Si(111), with one H on each top Si atom, etch step (*Si)SiCl3 + Cl(g) → *Si• + SiCl4(g) (Cl• breaking the last Si-Si back bond), 1.15 nm² cell / RPBE//r²SCAN+rVV10 (remark: r2SCAN+rVV10 missed its lab check on barriers; a barrierless path may exist; a lower path may exist; semilocal DFT tends to lower or remove radicals' barriers; the saddle covers only part of the step; the saddle may be that of another motion) / E(TS) − E(adsorbed state): -0.03 eV / E$_{a}$,rev (from the adsorbed products): 1.62 eV / max_(i<j) (E$_{j}$ − E$_{i}$) along the reaction path, including desorption: 0.00 eV
α-quartz SiO2(0001) with 9.7 geminal silanols per nm², etch step (*O)SiCl3 + HF(g) → *OH + SiCl3F(g) (HF breaking the last Si-O back bond; once the site has reacted with 1 HCl), 1.44 nm² cell / HSE06-D3(BJ)//r²SCAN+rVV10 with a CCSD(T) cluster correction (remark: r2SCAN+rVV10 missed its lab check on barriers; a higher saddle may lie on the way) / E$_{act}$ (adsorbed reactants → TS): 1.57 eV / TS energy relative to isolated reactants: 1.17 eV / reverse barrier height measured from the adsorbed product state: 2.04 eV
β-Si$_{3}$N$_{4}$(10$\bar{1}$0) with 4.5 × 10¹⁴ NH$_{2}$/cm² and 4.5 × 10¹⁴ NH/cm², etch step (*N)3Si(NH2) + HF(g) → (*N)3SiF + NH3(g) (HF replacing NH2), in-plane cell area of 1.32 nm² / HSE06-D3(BJ)//r²SCAN+rVV10 with a CCSD(T) cluster correction (remark: r2SCAN+rVV10 missed its lab check on barriers; a higher saddle may lie on the way; the saddle covers only a later part of the step) / E$_{act}$ (adsorbed reactants → TS): 1.08 eV / TS energy relative to isolated reactants: 0.39 eV
amorphous Ta$_{2}$O$_{5}$ network, reaction Ta-O + NH3 → Ta-NH2 + H-O of one molecule with one Ta-O bond, at the bond with the lowest TS energy found / r²SCAN on r²SCAN+rVV10 geometries (remark: barely checked against measurements; a learned potential made the glass; probably about 0.2 eV too low, to judge by coupled cluster on molecules; the search is unsure in glasses with a metal; the attacked bond doesn't fully break; a higher saddle may lie on the way) / transition-state energy above the molecule's lowest state beside the bond: 0.75 eV
otherwise clean germanium(001)-2×1 with one antimony atom bonded to the first atom as its dimer partner, reaction H* + H* → H2(g) (recombinative desorption) at neighbouring atoms of two dimers in one row (Ge-H and Ge-H), surface supercell of 2.56 nm² / RPBE//r²SCAN+rVV10 (remark: r2SCAN+rVV10 missed its lab check on barriers) / activation barrier: 1.39 eV / activation energy of the reverse reaction starting from the adsorbed products: 0.61 eV
hydrogen-terminated 4H-SiC(0001) surface, reaction NH3(g) + H* → NH2* + H2(g) (exchange with a surface group; the two bonds swap partners) at a surface Si atom, surface supercell of 0.98 nm² / rev-vdW-DF2//r²SCAN+rVV10 (remark: not checked against measurements) / barrier height referenced to the adsorbed state: 1.43 eV / E$_{TS}$ relative to separated reactants: 1.33 eV / activation energy of the reverse reaction starting from the adsorbed products: 1.86 eV / ΔE‡_overall, largest rise from any state to a subsequent one, desorption step included: 1.43 eV
otherwise clean GaN(10$\bar{1}$0) surface, reaction N2H4(g) + H* → N2H3* + H2(g) (exchange with a surface group; the molecule's H atom bonds to the surface group's H atom, and the rest of the molecule stays on the surface) at a surface Ga atom, surface supercell of 1.32 nm² / RPBE//r²SCAN+rVV10 (remark: not checked against measurements; the barrier may be largely the molecule's release from another site) / barrier height referenced to the adsorbed state: 2.03 eV / E$_{TS}$ relative to separated reactants: 0.80 eV / activation energy of the reverse reaction starting from the adsorbed products: 1.34 eV
a-Al$_{2}$O$_{3}$ with a surface OH coverage of 7.2 per nm², reaction O-H* + SiPh(OMe)3 → O-SiPh(OMe)2* + MeOH (SiPh(OMe)3 = trimethoxy(phenyl)silane), supercell area of 2.22 nm² / ωB97M-V//r²SCAN+rVV10 (remark: r2SCAN+rVV10 missed its lab check on barriers; a higher saddle may lie on the way; a lower path may exist; an unconfirmed saddle; one patch of a glass that a learned potential made; the saddle may be that of another motion; the slab has a lower form) / surface reaction barrier starting from the adsorbed state: 0.35 eV / E$_{TS}$ relative to the separated reactants: -1.44 eV
amorphous Si$_{2}$N$_{2}$O network, reaction Si-N + H2O → Si-OH + H-N of one molecule with one Si-N bond, one representative scissile bond of 1.75 Å making angles of 87° and 134° at N, first shells: 1 O and 3 N around the attacked Si, 3 Si around the leaving N / rev-vdW-DF2 on r²SCAN+rVV10 geometries (remark: barely checked against measurements; a learned potential made the glass; other bonds change too; probably about 0.2 eV too low, to judge by coupled cluster on molecules; includes the molecule's move from another atom, where it may react more easily; the attacked bond doesn't fully break) / transition-state energy above the molecule's lowest state beside the bond: 2.18 eV
pristine W(110), reaction Mo(PhEt)2 → C16H19Mo* + H* (by C-H scission; Mo(PhEt)2 = bis(ethylbenzene)molybdenum) at a full inhibitor layer of 3-hexyne (bound by hexyne → C6H9* + ½ H2; 3.4 per nm²), supercell area of 1.48 nm² / r²SCAN+rVV10 (remark: not checked against measurements) / surface reaction barrier starting from the adsorbed state: 2.05 eV
otherwise adsorbate-free Si$_{0.5}$Ge$_{0.5}$(001) 2×1 surface, epitaxially strained to Si (−2.0%), reaction Cl* + H* → HCl(g) (recombinative desorption) at neighbouring atoms of two dimers in one row (Si-Cl and Ge-H), surface supercell of 2.36 nm² / rev-vdW-DF2//r²SCAN+rVV10 (remark: r2SCAN+rVV10 missed its lab check on barriers; one random arrangement of the alloy; the saddle may be that of another motion) / activation barrier: 1.58 eV / activation energy of the reverse reaction starting from the adsorbed products: 0.10 eV / ΔE‡_overall, largest rise from any state to a subsequent one, desorption step included: 1.85 eV
bare Ge(100) in the p(2×2) buckled-dimer reconstruction, reaction GeH4 → GeH3* + H*, supercell area of 1.28 nm² / rev-vdW-DF2//r²SCAN+rVV10 (remark: r2SCAN+rVV10 missed its lab check on barriers; a lower path may exist) / surface reaction barrier starting from the adsorbed state: 0.59 eV / E$_{TS}$ relative to the separated reactants: 0.30 eV
hydroxylated TiO$_{2}$ (anatase) (001), 4.7 terminal OH/nm^2, reaction O-Ti(OiPr)3* + H2O → O-Ti(OH)(OiPr)2* + iPrOH (co-reactant's ligand exchange; following O-H* + Ti(OiPr)4 → O-Ti(OiPr)3* + iPrOH; the grafted Ti is bonded to one O and one OH of the surface), surface supercell of 1.28 nm² / HSE06-D3(BJ)//r²SCAN+rVV10 (remark: r2SCAN+rVV10 missed its lab check on barriers; a higher saddle may lie on the way; a lower path may exist; other bonds change too; the saddle covers only a later part of the step) / barrier height referenced to the adsorbed state: 0.58 eV / E$_{TS}$ relative to separated reactants: -0.01 eV / activation energy of the reverse reaction starting from the adsorbed products: 0.06 eV / ΔE‡_overall, largest rise from any state to a subsequent one, desorption step included: 0.96 eV
pristine Mo(110), reaction C5HF6O2* + H2 → Hhfac + H* at a full inhibitor layer of hexafluoroacetylacetone (enol) (bound by Hhfac → C5HO2F6* + ½ H2; 2.6 per nm²), supercell area of 1.54 nm² / optB88-vdW//r²SCAN+rVV10 (remark: r2SCAN+rVV10 missed its lab check on layers' densities and losses) / surface reaction barrier starting from the adsorbed state: 1.32 eV / E$_{TS}$ relative to the separated reactants: 1.02 eV / largest local barrier along the path, from an on-path minimum: 2.12 eV / energy change of reaction from isolated reactants to adsorbed products: 0.05 eV / reaction energy between isolated reactants and isolated products: 2.83 eV / byproduct desorption energy, E$_{des}$: 2.78 eV
bare Ir(111), reaction BH3 → BH2* + H* (dissociative adsorption), 1.02 nm² cell / r²SCAN+rVV10 (remark: this method missed its lab check on barriers; no saddle was found; the barrier from the intact adsorbed state is unknown) / activation barrier from the start of the path: 0.00 eV
NiAl (110) surface, no adsorbates, etch step SF6(g) → 2 F (each on 1 Al) + SF4 (on 1 Ni), where the SF4 is held only through its F, with no bond from its S to the surface (SF6 breaking its S-F bond), cell area 0.92 nm² / RPBE//r²SCAN+rVV10 (remark: not checked against measurements; a structure isn't fully relaxed) / E(TS) − E(adsorbed state): 0.32 eV / transition state energy with respect to the separated reactants: 0.41 eV / energy barrier for the back reaction: 3.32 eV / overall activation barrier (maximum energy increase from any state to a subsequent one): 0.41 eV
aminated m-HfO$_{2}$(001) with 3.8 bridging NH$_{2}$/nm² and 3.8 bridging OH/nm², reaction BuSH → SBu* + H* (by S-H scission; BuSH = butanethiol), supercell area of 1.06 nm² / HSE06-D3(BJ)//r²SCAN+rVV10 (remark: r2SCAN+rVV10 missed its lab check on barriers; the slab has a lower form) / surface reaction barrier starting from the adsorbed state: 0.25 eV / E$_{TS}$ relative to the separated reactants: -0.70 eV
LaF3(0001), ligand transfer F* + TiCl4 → Cl* + TiFCl3, which hands Cl to a top La atom (originally bonded to 9 F), 1.33 nm² cell / HSE06-D3(BJ)//r²SCAN+rVV10 (remark: r2SCAN+rVV10 missed its lab check on barriers; a higher saddle may lie on the way; other bonds change too; the saddle may be that of another motion) / E(TS) − E(adsorbed state): 0.34 eV / transition state energy with respect to the separated reactants: -1.09 eV / E$_{a}$,rev (from the adsorbed products): 0.68 eV / max_(i<j) (E$_{j}$ − E$_{i}$) along the reaction path, including desorption: 1.33 eV
bare (001) face of tetragonal-phase SrTiO$_{3}$, terminated by a TiO$_{2}$ plane, etch step CF3I(g) → CF3 (on 1 O and 1 Ti) + I (on 1 Ti) (CF3I breaking its C-I bond), cell area 1.21 nm² / HSE06-D3(BJ)//r²SCAN+rVV10 (remark: not checked against measurements) / E(TS) − E(adsorbed state): 2.25 eV / transition state energy with respect to the separated reactants: 1.59 eV / energy barrier for the back reaction: 4.41 eV / overall activation barrier (maximum energy increase from any state to a subsequent one): 2.25 eV